{"formula": "α-cristobalite SiO2(101) with 4.9 single silanols per nm²", "case": "O atom (in C6H14O3V; bonded to C and V; one of 2 alike) of the adsorbed product of the step O-H* + VO(OiPr)3 → O-VO(OiPr)2* + iPrOH, coverage 0.61 per nm²", "xc": "r2SCAN on r2SCAN+rVV10 geometries", "remark": "the product may have lower forms", "Bader charge of O (ground state) [e]": -1.03, "Bader charge of O (with the core hole, counting its charge) [e]": -0.65, "adsorbate's gain of Bader electrons with the core hole (which overstates the charge transfer)": 0.18, "range of the initial-state O 1s shifts over the like atoms (highest less lowest) [eV]": 0.18}
{"formula": "amorphous HfO2 with 6.7 OH per nm²", "case": "surface O atom (bonded to H and Hf, and to Mg of the adsorbate; 1.2 Å below the adsorbate-free surface's top heavy atom; one of 2 alike) beside intact adsorbed MgCp2, coverage 0.84 per nm²", "xc": "r2SCAN on r2SCAN+rVV10 geometries", "remark": "one small patch, and a learned potential made the glass; partly dissociated, with a bond stretched by over 18%", "Bader charge of O (ground state) [e]": -1.39, "Bader charge of O (with the core hole, counting its charge) [e]": -0.85}
{"formula": "hydroxylated α-Al2O3(0001), with 15.3 bridging OH per nm²", "case": "surface O atom (bonded to 2 Al, and to Hf of the adsorbate; accepting an H bond from O; 0.1 Å above the adsorbate-free surface's top heavy atom) beside the adsorbed product of the step O-H* + Hf(MeCp)2Me(OMe) → O-Hf(MeCp)2(OMe)* + CH4, coverage 0.73 per nm²", "xc": "r2SCAN on r2SCAN+rVV10 geometries", "remark": "the product may have lower forms", "Bader charge of O (ground state) [e]": -1.50, "Bader charge of O (with the core hole, counting its charge) [e]": -0.88}